| compound | space group | case | method | remark | E_vac − E_CBM [eV] | measured |
|---|---|---|---|---|---|---|
| KNaSe2Zn | - | (001)-cut slab, around 8 Å in thickness, indices relative to the ordered structure's axes, outermost Se exchanged for O | HSE06 hybrid DFT | - | 1.72 | - |
| γ-manganese(IV) oxide (001) surface | C2/m, No. 12 | thickness t = 19.6 Å | HISS | not the ground state | 6.93 | MnO2 (β, P42/mnm): electron affinity 5.29 eV (pyrolytic, high vacuum after heat treatment) |
| CdO6Sr2Te (010) surface | C2/m, No. 12 | thickness t = 11.5 Å | DFT-LDA | - | 5.05 | - |
| AgFSrTe (100) surface | P4/nmm, No. 129 | thickness t = 8.6 Å | r2SCAN meta-GGA | - | 2.16 | - |
| La2OS2 (010) surface | Cmc2_1, No. 36 | thickness t = 7.6 Å | HISS+SOC | - | 2.25 | - |
| ordered In0.2Ga0.2Al0.6P (010) surface | Imm2, No. 44 | thickness t = 7.8 Å | r2SCAN+D4 | - | 4.16 | - |
| AsBa2HgSb (010) surface | P2_1/m, No. 11 | thickness t = 4.7 Å | optB88-vdW | - | 2.72 | - |
| ordered PdSe0.5S1.5 | Pc, No. 7 | two-dimensional structure, 2L | rVV10 | - | 4.95 | - |
| In2S2Se | - | sheet | HSE06 hybrid DFT | - | 5.74 | - |
| BrF2NaSn (010) surface | P2_1/m, No. 11 | thickness t = 8.1 Å | DFT-LDA | - | 2.64 | - |
| Ba2S3SeTi (010) surface | Immm, No. 71 | thickness t = 7.3 Å | DFT (PBEsol) | - | 4.27 | - |
| 3R-tungsten(IV) sulfide | R3m, No. 160 | two-dimensional structure, 2L | HSE06+D3(BJ) | doubtful | 3.82 | - |